rev-vdW-DF2 predicts that ordered Zr₀.₅Ti₀.₅Se₁.₅Te₀.₅ (space group No. 8) ((100) plane strained biaxially by -1%) has a near-Fermi-level density of states (DOS, window half-width ≈ 0.2 eV) of 0.269 states/eV per atom, an energy difference ΔE with respect to the unstrained lattice of 1.861 meV per atom and an average in-plane stress (tensile positive) of -1.136 GPa.